Within r2SCAN+D3(BJ), a 2D sheet of Te<sub>2</sub>As<sub>2</sub>S is found to have a VBM depth below vacuum of 5.01 eV.
Within r2SCAN+rVV10+SOC, a 2D sheet of PbAt<sub>2</sub> (two layers, turned 180°, At over Pb) is found to have a VBM depth below vacuum of 5.18 eV.
A sheet of SnGeTe2 was studied in PBEsol (remark: doubtful), where its VBM depth below vacuum equals 4.79 eV.
A 2D sheet of gallium selenide GaSe was studied in LDA, where its VBM depth below vacuum equals 6.03 eV.
Within MS-B86bl, a 2D sheet of BSe (two layers, turned 180°, Se over B) is found to have a VBM depth below vacuum of 5.48 eV.
Within HSE12, a 2D sheet of GaTeSiAs (two layers, parallel, Te over Te) (remark: doubtful) is found to have a VBM depth below vacuum of 5.99 eV.
Within LAK, a 2D sheet of CaTlSCl (two layers, turned 180°, Tl over S) (remark: doubtful) is found to have a VBM depth below vacuum of 7.31 eV.